Calculated properties

When an oxygen–titanium divacancy (V<sub>O</sub>–V<sub>Ti</sub>) in rutile TiO<sub>2</sub> (defect charge of -2) is calculated with DFT-r2SCAN (remark: such values missed their lab check, which had only other elements), the initial-state Ti 2p binding-energy shift from the perfect crystal (one atom 2.5 Å from the defect's centre) is -0.47 eV, the initial-state Ti 2p binding-energy shift from the perfect crystal (one atom 3.0 Å from the defect's centre) is -0.46 eV, the initial-state Ti 2p binding-energy shift from the perfect crystal (one atom 3.3 Å from the defect's centre) is -0.33 eV, the initial-state Ti 2p binding-energy shift from the perfect crystal (one atom 3.6 Å from the defect's centre) is -0.58 eV and the initial-state Ti 2p binding-energy shift from the perfect crystal (one atom 4.4 Å from the defect's centre) is -0.38 eV.